Within ωB97X-D3(BJ), the gas-phase abstraction Cu(iPr-amd) + OH → Cu(CH3CH(CH3)NC(CH3)NC(CH3)CH3) + H2O (iPr-amd: N,N'-diisopropylacetamidinate) is found to have a charge on Cu in the first product from Hirshfeld population analysis of 0.34 e, a new O–H bond length in the second product of 0.96 Å, a Mayer bond order (MBO) of the newly formed O–H bond in the second product of 1.00 and a q_Hirshfeld(O) in product 2 of -0.33 e.